Simulation summary

SevenNet-l3i5 (machine-learned potential) predicts that pyrite-type PbO2 (Pa-3) has a ΔE relative to Pnnm of 34.58 meV/atom.
LDA gives CaCl₂ (No. 225) a ΔE relative to Pnnm of 2.84 meV/atom.